{"formula": "ordered Mg₀.₅Zn₀.₅O", "sg": "P4̄m2", "case": "(001) biaxial strain, ε_∥ = +1.5%, ε_⊥ = 0", "xc": "GGA-PBE", "remark": "without LO-TO splitting", "highest phonon wavenumber at q = 0 (without LO–TO splitting) [1/cm]": 491}
{"formula": "rock-salt HfN", "sg": "Fm-3m", "xc": "GGA-PBEsol", "remark": "without LO-TO splitting", "highest phonon wavenumber at q = 0 (without LO–TO splitting) [1/cm]": 504}